{"compound": "α-cristobalite SiO2(101) surface with 4.9 single silanol groups per nm²", "system": "band of the O-Si stretch of SiH3 bonded to O (mixed with the Si-O stretch of O bonded to Hf and Si; symmetric Hf-O stretch of O bonded to Hf and Si; one mode per cell) at the reacting site after the step Hf-O-H* + SiH3(NiPr2) → Hf-O-SiH3* + HNiPr2 (earlier: HfCl4 binds at O-H and loses Cl as HCl, then H2O replaces the grafted group's Cl with OH, releasing HCl (three times)), 1.6 nm² cell", "method": "PBEsol", "remark": "such values missed their lab check in r2SCAN+rVV10; the product may have lower forms", "harmonic frequency ω [1/cm]": 1049}
{"compound": "clean β-Si3N4(0001) surface", "system": "band of the antisymmetric C-H stretch of CH3 bonded to N (mixed with the symmetric C-H stretch of CH3 bonded to C; the lower in wavenumber of 2 such; 2 modes per cell) at the reacting site after the step Hf(NEtMe)4 → Hf(NEtMe)3* + NEtMe*, 1.5 nm² cell", "method": "r2SCAN+rVV10", "remark": "such values missed their lab check in r2SCAN+rVV10; the product may have lower forms", "intensity-weighted mean harmonic frequency [1/cm]": 3000, "ν_anh (Morse estimate) [1/cm]": 2865, "harmonic frequency with H replaced by D [1/cm]": 2220}
{"compound": "bare Si(100), with buckled dimers (p(2×2))", "system": "band of the N-C stretch of CH3 bonded to N (mixed with the rock of CH3 bonded to C; the lower in wavenumber of 2 such; 2 modes per cell) at the reacting site after the step Hf(NEtMe)4 → Hf(NEtMe)3* + NEtMe*, 1.2 nm² cell", "method": "r2SCAN+rVV10", "remark": "the product may have lower forms", "intensity-weighted mean harmonic frequency [1/cm]": 981}
{"compound": "hydroxylated α-Al2O3(0001), with 15.3 bridging OH per nm²", "system": "band of the bend of OH bonded to two Al (mixed with the bend of OH bonded to two Al and Mo; the 2nd highest in wavenumber of 4 such; 5 modes per cell) at the reacting site after the step O-H* + O-MoF5* → (O)2MoF4* + HF (earlier: MoF6 binds at O-H and loses F as HF), 1.4 nm² cell", "method": "rev-vdW-DF2", "remark": "such values missed their lab check in r2SCAN+rVV10; the product may have lower forms", "intensity-weighted mean harmonic frequency [1/cm]": 916}